Calculated properties

1. trigonal Zn5MgTe6 (#156): TASK directionally averaged hole effective mass (harmonic mean) 0.367 m0
2. InGaAl2Sb4 (P-4m2): r²SCAN directionally averaged hole effective mass (harmonic mean) 0.128 m0, Voigt–Reuss–Hill shear modulus 29.75 GPa, Hill-averaged Young's modulus 74.60 GPa, c11 95.39 GPa, c12 19.12 GPa